Computed values

We ran DD-RSH-CAM on Pb₂AlNbO₆ (space group Fm3̄m) and found that its calculated minimum direct band gap is 4.868 eV.
When CClN (space group I4mm) (at 4.5 GPa) is calculated with rVV10, the calculated minimum direct band gap is 4.092 eV.
We ran MACE-MPA-0 (machine-learned potential) on Nb2CoCu (space group I4/mmm) (-3% uniaxial strain along [110]) and found that its total energy per atom referenced to zero strain is 7.686 meV per atom and its uniaxial normal stress (compression negative) is -6.022 GPa.
We ran PBEsol+SOC on MoCuO4 (space group Cmmm) and found that its mean density of states in a window of roughly ±0.2 eV centred on EF is 0.334 states/eV per atom, its maximum local spin moment is 0.198 μ_B and its magnitude of the largest atomic orbital magnetic moment is 0.013 μ_B.
As measured, unstrained Nb3Si (A15, Pm-3n) has a band gap of 0 eV (a metal, no gap). We ran HSE06 hybrid DFT on A15 Nb3Si (space group Pm-3n) (+2.4% biaxial strain in the (111) plane) and found that its calculated bandgap is 0.00 eV.
When ordered AlAs₀.₈Sb₀.₂ (space group I4̄) is calculated with HSE06 hybrid DFT, the a-axis length is 9.123 Å, the c-axis lattice parameter is 5.773 Å, the ρ is 3.845 g/cm³, the average nearest-neighbour interatomic distance is 2.479 Å, the shortest center-to-vertex distance in the As coordination polyhedron is 2.460 Å and the maximum first-shell bond length around arsenic is 2.473 Å.
When HfTaGe (space group I4/mmm) is calculated with MACE-MPA-0 (machine-learned potential), the ΔHf is -0.55 eV atom⁻¹.
We ran vdW-DF-C09 on Hf₃IrAu₂Al₃ (space group P6̄2m) (pressurized to 8 GPa) and found that its mean density of states in a window of roughly ±0.2 eV centred on EF is 0.478 states/eV per atom.
When ordered Zr₀.₅Ti₃.₅AuAg (space group I4mm) is calculated with r2SCAN meta-GGA, the a-axis length is 4.273 Å, the c-axis lattice parameter is 23.11 Å, the ρ is 8.153 g/cm³, the average nearest-neighbour interatomic distance is 2.837 Å, the shortest center-to-vertex distance in the Zr coordination polyhedron is 2.930 Å and the maximum first-shell bond length around zirconium is 3.023 Å.
When ordered In₀.₅Al₀.₅BAs₂ (space group I4̄2m) is calculated with WC, the calculated bandgap is 0.30 eV.
We ran DFT (PBEsol) on TaW₂Ge (space group Ama2) and found that its ΔHf is -0.06 eV atom⁻¹.
When BaPbRuGe₂ (space group I4mm) is calculated with DFT (PBEsol), the mean density of states in a window of roughly ±0.2 eV centred on EF is 0.647 states/eV per atom, the isotropic shear modulus μ (Hill approximation) is 30.30 GPa, the polycrystalline Young's modulus (Hill) is 80.68 GPa, the second-order elastic constant C11 is 128.7 GPa, the second-order elastic constant C12 is 54.64 GPa and the second-order elastic constant C13 is 57.97 GPa.